Simulation summary

Crystal  Symmetry  Case  Theory  Result
K4FeCrO8  P2_1/m  neutral vacancy on the oxygen sublattice, O-rich limit  r2SCAN+U  formation energy E_f 1.17 eV
threefold F beside Y in HfO2, 2 nm on 1.4 nm of SiO2  -  -  DFT (PBEsol)  equivalent oxide thickness (EOT) 1.85 nm
Pt/Ir/Ru(0001) under −1.5% strain at 75 °C and 100 Pa  -  -  VASP (RPBE)  E_exch with layer 2 (minimum) 0.56 eV; activation energy of the reaction between O and H atoms 0.98 eV; forward activation energy of the OH + H step 0.48 eV; log10 t_clean (t_clean in seconds) 2.42
B2 LuMg  -  -  DFT (r2SCAN)  crystal density 6.44 g cm⁻³; formation energy with respect to competing phases -6 meV atom⁻¹; energy of cohesion 3.07 eV/atom; Fermi-level density of states 1.00 per eV per atom